Computed values

When an isolated F atom on free-standing graphene containing a 21.8° tilt GB composed of five- and seven-membered rings is calculated with rev-vdW-DF2 on r2SCAN+rVV10 geometries (remark: r2SCAN+rVV10 missed the one such barrier measured; bonds of the sheet break open; the atom probably desorbs more easily than it passes; partly strain, at r2SCAN+rVV10's lattice constant), the sheet-crossing barrier E_b referenced to the landing site is 5.16 eV. We ran HSE06+rVV10 on r2SCAN+rVV10 geometries on one Cr atom on free-standing pristine monolayer 1H-WSe2, at 4% biaxial tension (remark: not checked against measurements; the top is a crossing of two electronic states) and found that its out-of-plane migration barrier through the layer from the landing site is 1.14 eV and its trans-sheet penetration energy barrier measured from the deepest adsorption or binding site is 0.80 eV. We ran RPBE-D3(0) on r2SCAN+rVV10 geometries on one F atom on an unsupported h-BN monolayer with a 21.8° misorientation tilt boundary of five- and seven-membered rings bearing B–B bonds (side-asymmetric relaxed defect, upper side defined by convention) (remark: r2SCAN+rVV10 missed the one such barrier measured; bonds of the sheet break open; partly strain, at r2SCAN+rVV10's lattice constant) and found that its activation energy for crossing the sheet downward from its landing site is 3.49 eV, its activation energy for crossing the sheet upward from its landing site is 2.98 eV, its transition-state energy for permeation relative to the free atom is 0.27 eV, its energy at the penetration saddle point, ½ F₂ reference is 1.24 eV and its energy relative to an adatom on the pristine sheet, at the transition state for passing through is 2.06 eV. When lone Sc adatom on a suspended h-BN sheet, one layer thick, with a tetravacancy of one N and its three neighbours, its 6 edge atoms each saturated with one H is calculated with HSE06+rVV10 on r2SCAN+rVV10 geometries (remark: not checked against measurements; a trap on the path costs more to leave), the out-of-plane migration barrier through the layer from the landing site is 1.04 eV. When one F guest atom on free-standing monolayer 1H-MoS₂ with a top-and-bottom pair of V_S (closest possible) is calculated with HSE06-D3(BJ) on r2SCAN+rVV10 geometries (remark: r2SCAN+rVV10 missed the one such barrier measured; bonds of the sheet break open; only between two bound sites, not for getting free; leaving the opening costs more; partly strain, at r2SCAN+rVV10's lattice constant), the sheet-crossing barrier E_b referenced to the landing site is 1.64 eV. When one Re atom on free-standing monolayer 1T-HfSe2 with two Se vacancies, one in each face and as close as they can be is calculated with rev-vdW-DF2 on r2SCAN+rVV10 geometries (remark: not checked against measurements; the empty opening is metastable; leaving the opening costs more), the out-of-plane migration barrier through the layer from the landing site is 0.94 eV. When one Se atom on free-standing graphene with a four-atom hole (one C and its three neighbours) is calculated with HSE06-D3(BJ) on r2SCAN+rVV10 geometries (remark: r2SCAN+rVV10 missed the one such barrier measured; bonds of the sheet break open; a lower site may be missing; only between two bound sites, not for getting free; partly strain, at r2SCAN+rVV10's lattice constant), the sheet-crossing barrier E_b referenced to the landing site is 0.34 eV. When lone Au atom on a substrate-free pristine 1T-PtSe₂ single layer is calculated with RPBE on r2SCAN+rVV10 geometries (remark: not checked against measurements; may not be converged), the out-of-plane migration barrier through the layer from the landing site is 1.82 eV. We ran HSE06+rVV10 on r2SCAN+rVV10 geometries on single Pb atom on suspended single-layer 1T-PtS₂ with one V_S in the top face (remark: not checked against measurements; may not be converged; assumes that the spin changes freely) and found that its top-to-bottom penetration barrier (E_b) from the as-landed adsorbed state is 3.03 eV and its bottom-to-top penetration barrier (E_b) from the as-landed adsorbed state is 2.53 eV. We ran r2SCAN+rVV10 on one Br atom on free-standing 1H-MoS₂ monolayer containing one O_S substitution in the upper S sublayer (remark: r2SCAN+rVV10 missed the one such barrier measured; bonds of the sheet break open; new bonds form within the sheet; the atom probably desorbs more easily than it passes) and found that its activation energy for crossing the sheet downward from its landing site is 8.46 eV and its activation energy for crossing the sheet upward from its landing site is 8.60 eV. We ran rev-vdW-DF2 on r2SCAN+rVV10 geometries on one B atom on free-standing monolayer h-BN with a four-atom hole (one B and its three neighbours) (remark: r2SCAN+rVV10 missed the one such barrier measured; bonds of the sheet break open; only between two bound sites, not for getting free; leaving the opening costs more; changing places with one of the sheet's atoms may be far easier; partly strain, at r2SCAN+rVV10's lattice constant) and found that its sheet-crossing barrier E_b referenced to the landing site is 0.39 eV. When one Cd atom on free-standing monolayer 1H-WS2 with a vacancy of one W and all its six S neighbours is calculated with r2SCAN+rVV10 (remark: not checked against measurements; the empty opening is metastable; the atom falls into the opening, which then holds it; leaving the opening costs more), the out-of-plane migration barrier through the layer from the landing site is 0.00 eV.